{"compound": "ordered GeSe0.25S0.75", "space_group": "P-1", "system": "substitutional Al impurity at the Ge site (Al_Ge), an ordered alloy, on the 2i site with 3 S neighbours at a mean 2.44 Å", "method": "hybrid DFT (HSE06)", "shortest Al–S separation, defect charge +1 [Å]": 2.25, "Al displacement from the ideal lattice site, charge state +1 [Å]": 0.70, "shortest Al–S separation, defect charge 0 [Å]": 2.33, "Al displacement from the ideal lattice site, charge state 0 [Å]": 0.23, "shortest Al–S separation, defect charge -1 [Å]": 2.35, "Al displacement from the ideal lattice site, charge state -1 [Å]": 0.10}